First-principles data

formula	space group	system	method	remark	ΔE_sub [eV]
silicon carbide	#36	nitrogen replacing carbon (site 1 of 2), under +2% of biaxial strain in the (11-20) plane, 1 in 16	PET-OMAD-S+D3(BJ) (machine-learned potential)	-	-1.43
ordered Hf0.5Zr0.5C	#166	chlorine replacing carbon, 1 in 32	PET-OMat-S (machine-learned potential)	-	-0.28
ordered Ge0.75Si0.25	#115	indium replacing silicon, 1 in 8	PET-MAD-S 1.6 (machine-learned potential)	-	0.33
Li2Cu2SeTe	#99	bismuth replacing tellurium, 1 in 4	PET-OMAD-S (machine-learned potential)	-	1.28
aurostibite (gold diantimonide)	-	gallium replacing gold, 1 in 8	MACE-MPA-0 (machine-learned potential)	-	0.51
In4AlP5	I-4	Ge substituting for P (next to 4 In), 1 in 15	DFT (PBEsol)	-	1.61
TaWSi4	#65	vanadium replacing tantalum, 1 in 6	PET-OMAD-S (machine-learned potential)	-	-0.18
Sn3SiGe4	P-43m	Ga substituting for Si, 1 in 4	DFT (PBEsol)	-	-0.24
W2C	P-31m	P substituting for C (site 2 of 2), 1 in 9	DFT-LDA	doubtful: it includes the strain energy of another functional's geometry	2.31
Ga5AlAs6	#146	sulfur replacing arsenic (site 3 of 4), 1 in 12	PBEsol+D3	doubtful: it includes the strain energy of another functional's geometry	0.04
ordered In0.2Al0.8Sb	#8	sulfur replacing antimony (site 2 of 5), 1 in 15	r2SCAN meta-GGA	doubtful	0.17
ordered Hf0.8Ti0.2C	#12	niobium replacing hafnium (site 2 of 2), 1 in 12	DFT (PBEsol)	-	0.45
β-bismuth monoiodide	-	sulfur replacing iodine (site 2 of 2), 1 in 12	PBE+D3(BJ)	doubtful	0.86
A15 Mo3Al	-	gallium replacing aluminum, 1 in 8	DFT (PBEsol)	-	0.18
fcc cobalt	-	copper substitutional, 1 in 27	PET-OMat-S (machine-learned potential)	-	0.34
alpha-PbO2-type GeO2	Pbcn	N substituting for O, 1 in 16	SevenNet-0 (machine-learned potential)	-	4.63